Computed values

[PBE0@PBE] Mo2WS4TeSe, ultrathin sheet, +1.5% equibiaxial in-plane strain (remark: doubtful): IP = 5.84 eV
[rVV10] ordered W0.5Mo0.5O3, ultrathin sheet, +1% equibiaxial in-plane strain (remark: doubtful): IP = 8.94 eV
[DFT-r2SCAN] SnGeBi4S8, ultrathin sheet (remark: doubtful: the k-points may have missed a band edge, or a crossing of bands): IP = 6.28 eV
[optB88-vdW] Ga6TeSe2S3, ultrathin sheet, uniaxial Δa/a0 = -1.6%, with a the shortest lattice vector (remark: doubtful): IP = 5.93 eV
[revPBE+D3(BJ)] AlBAs2, ultrathin sheet: IP = 4.92 eV
[DFT-r2SCAN] SnSSe, ultrathin sheet, uniaxial strain of +2.4% parallel to the shortest primitive vector, no Poisson relaxation (remark: doubtful): IP = 6.76 eV
[DFT (LDA)] W2SeTe3, sheet, +3% uniaxial strain in its plane, at right angles to a shortest lattice vector (remark: doubtful): IP = 4.95 eV
[HSE03] HfPtSe4, sheet: IP = 5.61 eV
[WC] BiSbGa2Te6, sheet, +1.5% biaxial strain in its plane (remark: doubtful): IP = 5.08 eV
[LAK] In6TeS2Se3, ultrathin sheet (remark: doubtful): IP = 6.16 eV
[DFT (LDA)] Ga3As2N, ultrathin sheet: IP = 4.80 eV
[DFT (LDA)] ZrSSe, ultrathin sheet, +2% equibiaxial in-plane strain (remark: doubtful): IP = 5.90 eV
[DFT-r2SCAN] PtTe2, ultrathin sheet: IP = 4.92 eV
[DFT-PBEsol] PtSnSe4, ultrathin sheet, -1.2% equibiaxial in-plane strain: IP = 5.36 eV
[WC] WMoSe4, sheet, +1% biaxial strain in its plane: IP = 5.30 eV
[DFT-PBEsol] SnZrS4, ultrathin sheet: IP = 6.51 eV